First-principles data

| compound | space group | system | functional | remark | EA [eV] |
|---|---|---|---|---|---|
| Mg2CdHgSe4 | P3m1 | (11-20) surface, 10.7 Å film | PBEsol | - | 4.30 |
| GaCaI<sub>3</sub> | C2/m | (110)-oriented surface, 6.5 Å film | LDA | - | 3.19 |
| SnPb<sub>3</sub>S<sub>4</sub> | P2<sub>1</sub>/m | (010)-oriented surface, 8.3 Å film | LDA | - | 3.71 |
| MnCa<sub>5</sub>P<sub>4</sub> | Cm | (010)-oriented surface, 6.1 Å film | PBEsol | not the ground state | 3.16 |
| Ga<sub>5</sub>NPAs<sub>3</sub> | Cm | (010)-oriented surface, 7.6 Å film | r2SCAN | - | 3.73 |
| LiH<sub>2</sub>N | C2/c | ultrathin sheet, 2 layers | HISS | - | 0.95 |
| ScRbGeBr<sub>6</sub> | P312 | (11-20)-oriented surface, 3.5 Å film | HSE06 | - | 3.10 |
| Au<sub>2</sub>MgF<sub>8</sub> | C2/m | ultrathin sheet, 2 layers | HISS+SOC | - | 5.00 |
| Pt<sub>4</sub>HfS<sub>2</sub>Se<sub>8</sub> | - | ultrathin sheet | r2SCAN | - | 4.59 |
| NbRhO<sub>4</sub> | I4<sub>1</sub>md | (110)-oriented surface, 11.9 Å film | PBEsol | - | 5.96 |
| Al<sub>6</sub>TeSe<sub>5</sub> | - | ultrathin sheet | PBEsol | - | 3.24 |
| AgKC<sub>2</sub> | P4/mmm | (110)-oriented surface, 14.9 Å film | r2SCAN | - | 2.72 |
| Sb2OS2 | Cmc21 | (100) surface, 3.9 Å film | r2SCAN | doubtful: the cells may differ in a second way, such as a distortion that only some of them made, so their differences needn't come from the stated change | 4.03 |
| MoBaF<sub>6</sub> | R-3m | (11-20)-oriented surface, 3.7 Å film | PBEsol | - | 4.64 |
| Hf<sub>3</sub>SSe<sub>2</sub>Te<sub>3</sub> | R3 | ultrathin sheet, 2 layers | r2SCAN+D3(BJ) | - | 4.74 |
| Tl<sub>3</sub>SeF | P2<sub>1</sub>/m | (010)-oriented surface, 8.5 Å film | BEEF-vdW | - | 2.82 |
| LiVF6 | C2/m | (010) surface, 10.8 Å film | r2SCAN | - | 7.04 |
| ZrSSe | Pnma | (010)-oriented surface, 5.8 Å film | r2SCAN | - | 4.23 |
| ZnBeS<sub>2</sub> | Cm | (010)-oriented surface, 3.6 Å film | HSE06 | - | 2.38 |
| NbVO<sub>4</sub> | C2/m | (001)-oriented surface, 12.5 Å film | HISS | doubtful: this k-mesh is coarse for a metal | 2.85 |
| NbSe<sub>2</sub>Cl<sub>2</sub> | P-1 | ultrathin sheet, 1 layer | TASK | - | 3.77 |
| Sr2AuSb | Fm-3m | (110) surface, 5.5 Å film | PBEsol | - | 2.82 |
| BaCaCdAsBi | Cmc2<sub>1</sub> | (110)-oriented surface, 8.9 Å film | r2SCAN | - | 2.46 |
| CaMgP2Se6 | - | sheet | AM05 | - | 3.93 |
| MgGeN<sub>2</sub> | P2<sub>1</sub>/c | (010)-oriented surface, 9.8 Å film | HSE12 | - | 2.58 |
| ThSe2Cl2 | C2/m | sheet, 3 layers | rVV10 | - | 4.86 |
| Cu<sub>3</sub>TiO<sub>4</sub> | Cm | (010)-oriented surface, 5.9 Å film | r2SCAN | - | 5.59 |
| ZrTiSnS6 | - | neutral Sn-on-Ti antisite in a sheet, 36-atom cell | PBEsol | - | 5.83 |
| AgSrTeF | P4/nmm | (100)-oriented surface, 4.3 Å film | LDA | - | 2.92 |
| HfPbO<sub>3</sub> | P2<sub>1</sub>/m | (010)-oriented surface, 8.6 Å film | HSE06 | - | 1.86 |
| Cs<sub>2</sub>NH<sub>5</sub> | Cm | (010)-oriented surface, 6.6 Å film | sX-LDA | - | 0.93 |
| Cd5HgTe6 | C2 | (100) surface, 13.8 Å film | PBEsol | - | 4.13 |